Q: What does PBEsol on r2SCAN geometries give for tin in place of an molybdenum atom in amorphous MoN (mean of the per-site values) (remark: not checked against measurements; a learned potential made the glass; sites were chosen for an easy hop of the host's atom)?
A: The binding energy to a neighboring Mo vacancy (positive = attractive) is 0.91 eV.

Q: What does PBEsol on r2SCAN geometries give for lanthanum in place of an molybdenum atom in amorphous MoN (mean of the per-site values) (remark: not checked against measurements; a learned potential made the glass; some hops differ from the host atom's; sites were chosen for an easy hop of the host's atom)?
A: The binding energy to a neighboring Mo vacancy (positive = attractive) is 1.73 eV.

Q: What does PBEsol on r2SCAN geometries give for bismuth in place of an molybdenum atom in amorphous Mo$_{2}$C (mean of the per-site values) (remark: not checked against measurements; a learned potential made the glass; some hops differ from the host atom's; sites were chosen for an easy hop of the host's atom)?
A: The binding energy to a neighboring Mo vacancy (positive = attractive) is 1.00 eV.